formula	space group	system	theory	remark	result	observed
copper monobromide (CuBr)	No. 186	-	GFN1-xTB (tight binding)	-	computed band gap 2.21 eV	CuBr (F-43m): band gap = 2.94 eV (298 K)
copper sulphate (CuSO4)	No. 31	-	PW91	doubtful: it includes the strain energy of another functional's geometry	heat of formation -1.05 eV/atom	CuSO4 (orthorhombic, Pnma): formation enthalpy = -769.9 kJ/mol (298 K)
zinc-blende carborundum	-	+1% biaxial strain in the (111) plane, other dimensions held	PBEsol	-	lowest ω_opt(Γ) (< 0 if imaginary) 765.0 cm-1	-
MnFe3Co2Ni2	No. 69	-	PET-OMat-S (machine-learned potential)	-	atomic volume 11.6 A^3/atom	-
rock-salt CdTe	Fm-3m	-	RPBE	-	near-Fermi-level density of states (DOS, window half-width ≈ 0.2 eV) 0.418 states/eV per atom; average Fermi velocity 4.859 10⁵ m/s	-
NbMo2WS8	P-6m2	-	PBE+D3(BJ)	-	ρ_calc 5.706 g/cm3; mean nearest-neighbour (NN) spacing 2.417 Å; unit-cell parameter a 3.186 Å; lattice constant c 24.00 Å; average of the 6 shortest interatomic distances from the W site 2.414 Å	-
TiCu	P-6m2	-	EAM (force field)	doubtful: it relaxed to a cell whose proportions differ from the given one's by over 8%	incompressibility 97 GPa	-
WCrSi4	No. 65	-	LDA	-	near-Fermi-level density of states (DOS, window half-width ≈ 0.2 eV) 0.114 states/eV per atom	-
TaPtS4	P2/m	-	SevenNet-0 (machine-learned potential)	doubtful: it includes the strain energy of another functional's geometry	heat of formation -0.68 eV/atom	-
TaWMo2	No. 10	-	revPBE	-	atomic volume 16.6 A^3/atom	-
CuMgS2	No. 187	-	LDA	-	computed band gap 0.00 eV	-
CaPb2	No. 194	-	MACE-MPA-0 (machine-learned potential)	doubtful	heat of formation -0.29 eV/atom	-
K2FeCoSe4	No. 5	-2.4% biaxial strain in the (001) plane	PBE	-	near-Fermi-level density of states (DOS, window half-width ≈ 0.2 eV) 0.483 states/eV per atom; spin polarization around the Fermi energy 78.97 %; highest spin magnetic moment among all atomic sites 2.736 μ_B; strain energy per atom 3.617 meV atom⁻¹; average in-plane stress (σxx + σyy)/2 (tensile > 0) -0.862 GPa	-
Mg2ZnO3	No. 164	+1.2% biaxial strain in the (0001) plane	LDA	-	lowest ω_opt(Γ) (< 0 if imaginary) 144.4 cm-1; one-third of the trace of the high-frequency dielectric tensor 3.657; isotropically averaged refractive index n(λ → ∞) 1.912; ne − no -0.031	-
KLaNb2O6	No. 123	-	PBE	-	ρ_calc 5.722 g/cm3; mean nearest-neighbour (NN) spacing 2.183 Å; unit-cell parameter a 4.071 Å; lattice constant c 8.052 Å; average of the 12 shortest interatomic distances from the La site 2.798 Å	-
BAl3As4	No. 38	-1.5% biaxial strain in the (100) plane	PET-OMat-S+D3(BJ) (machine-learned potential)	-	strain energy per atom 5.157 meV atom⁻¹; average in-plane stress (σxx + σyy)/2 (tensile > 0) -2.728 GPa	-